DFT results

Calculations on AlIn4P4As (Imm2) with DFT-r2SCAN yield an E_form of -0.43 eV/atom.

With DFT-r2SCAN, we obtain for InBr2I (P63/mmc) an E_form of -0.52 eV/atom.

With r2SCAN+D4, we obtain for Zn3Ba2 (Immm) (remark: doubtful: it includes the strain energy of another functional's geometry) an E_form of -0.19 eV/atom.

Calculations on ZnSr2O2ClBr (I4mm) with r2SCAN+D3(BJ)-ATM yield an E_form of -2.55 eV/atom.

With DFT-HSE06, we obtain for Cu2RhMg (I-4m2) (remark: doubtful: it includes the strain energy of another functional's geometry) an E_form of -0.22 eV/atom.

With optB88-vdW, we obtain for Ga5N4Sb (I-4m2) an E_form of -0.42 eV/atom.

With PET-OMat-S (machine-learned potential), we obtain for Al4N3Sb (Pm) an E_form of -0.73 eV/atom.

Calculations on MgNdPtGe2 (I-4m2) with DFT-PBEsol yield an E_form of -0.79 eV/atom.

Calculations on InLaS2 (R-3m) with vdW-DF (remark: doubtful: it includes the strain energy of another functional's geometry) yield an E_form of -1.53 eV/atom.

With DFT-r2SCAN, we obtain for In2Ga3P3S3 (Pmm2) an E_form of -0.61 eV/atom.

Calculations on Zr2Ta5NbO12 (P1) with DFT-r2SCAN yield an E_form of -2.87 eV/atom.

With DFT-HSE06, we obtain for GaCa3O (Pm-3m) an E_form of -1.39 eV/atom.